Simulation summary

Formula, Space group, System, Theory, Computed band gap [eV], experiment
tetragonal ordered Sr0.5Ba0.5TiO3, P4/mmm, -1% biaxial strain parallel to (001), rev-vdW-DF2, 1.77, "Sr0.5Ba0.5TiO3 (alloy, Pm-3m): optical gap 3.96 eV (film)"